Within detailed balance with unit sticking on rev-vdW-DF2, Al(Me-amd)(C2H5)2 adsorbed on Al/Co-terminated CoAl(110) (Me-amd: N,N'-dimethylacetamidinate) (remark: this method missed its lab check on binding energies) is found to have a log10 of the desorption rate constant in s⁻¹ (200 °C) of 0.9.

Within LAK on r²SCAN geometries, an O atom (bonded to 2 In and 2 Ga at 1.96 to 2.31 Å) in non-crystalline In-Ga oxide of metal composition In:Ga = 1:5 (quenched sample no. 7, free of defects) (remark: such values missed their lab check; a learned potential made the glass) is found to have a quadrupole coupling C_Q of ¹⁷O of 3.01 MHz.

Within r²SCAN-D4//ωB97X-D3(BJ), the gas-phase ligand exchange Mo((CH3)3CN)2(N(CH3)2)2 + SiH2Cl2 → MoH((CH3)3CN)2(N(CH3)2) + SiHCl2N(CH3)2 (remark: not checked against measurements) is found to have a reaction enthalpy at 298 K of -14.0 kJ/mol.

Within ωB97X-D3(BJ), the gas-phase insertion B(CH3)3 + SiCl2 → CH3B(CH3)SiCl2CH3 is found to have a Hirshfeld charge on the B in the product of 0.10 e and a Hirshfeld charge on the Si in the product of 0.30 e.

Within HSE06 on r²SCAN geometries, a Zn atom (neighbours O at 1.89, 1.95 and 2.23 Å; nearest metal Zn at 2.74 Å; 4.93 Å from the defect) at an O vacancy holding one H (charge 0; as H on metal; the missing O was bonded to 1 In and 3 Zn; nearest metals Zn at 1.8 Å, Zn at 1.9 Å, In at 2.1 Å, Zn at 2.3 Å and Zn at 3.4 Å) in amorphous InGaZnO4 of low density (4.75 g/cm³) (remark: not checked against measurements; a learned potential made the glass; the isotropic part lacks core polarization; this form is never the stable one in HSE06) is found to have an isotropic ⁶⁷Zn hyperfine coupling of 189 MHz, a principal ⁶⁷Zn hyperfine value (smallest in size) of 177 MHz, a principal ⁶⁷Zn hyperfine value (middle in size) of 183 MHz and a principal ⁶⁷Zn hyperfine value (largest in size) of 206 MHz.

The ligand transfer F* + TiCl4 → Cl* + TiFCl3, which hands Cl to a top Hf atom (originally bonded to 6 F; already with 2 Cl in place of as many F) on HfF4(100) (1.52 nm² cell) was studied in r²SCAN+rVV10 (remark: other bonds change too), where its length of the new Cl-Hf bond in the product equals 2.37 Å.

Within PBEsol, the band of the Mo-Cl stretch of Cl bonded to Mo (mixed with the skeletal bend at Mo bonded to three Cl and two O; one mode per cell) at the reacting site before the step O-MoOCl3* + H2S → O-MoOCl2(SH)* + HCl (earlier: MoOCl4 binds at O-H and loses Cl as HCl) on (101) surface of α-cristobalite SiO2 with 4.9 Q³ silanols/nm² (cell area 1.6 nm²) (remark: not checked against measurements; less sure, as it couples to atoms that were held; rough, from few k-points) is found to have an infrared intensity (per cell, summed over both in-plane directions) of 11 km/mol.

O in an interstitial position in molybdenum phosphide (MoP) [P-6m2, #187] (in equilibrium with H2O and H2 at 1 bar each, compound phases excluded) was studied in r2SCAN (remark: not checked against measurements), where its log10 of the solubility in O atoms per host atom (100 °C) equals -36.9, its log10 of the solubility in O atoms per host atom (400 °C) equals -21.5 and its log10 of the solubility in O atoms per host atom (800 °C) equals -14.3.